crystal & symmetry & theory & formation energy [eV per atom] \\
\hline
hexagonal Pd3Lu3SbAs2 & P-62m, no. 189 & DFT (PBEsol) & -1.13 \\
K2PtHg & Fm-3m & DFT-LDA & 0.06 \\
CrSeBr & Amm2 & r2SCAN+rVV10 & -0.94 \\
orthorhombic SmSI & Pmmn, no. 59 & r2SCAN+rVV10 & -2.06 \\
cubic Pb3NaS4 & Pm-3m, no. 221 & r2SCAN meta-GGA & -0.72 \\
TiGeTe6 & C2/m & r2SCAN+rVV10 & -0.34 \\
tetragonal Ga2ZnGeN4 & I-42m, no. 121 & HSE06 hybrid DFT & -0.40 \\
cubic GaLa3Br3 & Pm-3m, no. 221 & r2SCAN+rVV10 & -1.61 \\
orthorhombic Zn2Nd & Imma, no. 74 & r2SCAN meta-GGA & -0.41 \\
cubic TaIrBa2O6 & Fm-3m, no. 225 & r2SCAN+rVV10 & -2.75 \\
monoclinic Li11Si6As5Te22 & C2, no. 5 & r2SCAN+rVV10 & -0.43 \\
rhombohedral Li3P2 & R-3m, no. 166 & DFT (PBEsol) & -0.53 \\